Simulation summary

HSE run on Sc6RuSe2 [P-62m] (remark: doubtful: it includes the strain energy of another functional's geometry) finished: heat of formation = -0.9 eV atom⁻¹